Computed values

1. Mn2RhB2 (Cmmm): DFT-PBEsol lowest ω_opt(Γ) (< 0 if imaginary) 137.8 cm^-1
2. VZn (P21/m): DFT-HSE06 E_f 0.01 eV per atom
3. In4BrCl3 (Cm): DFT-PBEsol incompressibility 22 GPa
4. Si4C3Ge (Pmm2), (001) biaxial strain, ε = +2%: rev-vdW-DF2 D(E) averaged from about 0.2 eV below to about 0.2 eV above E_F 0.104 states/eV per atom, mean in-plane stress σ_∥ (positive = tensile) 5.569 GPa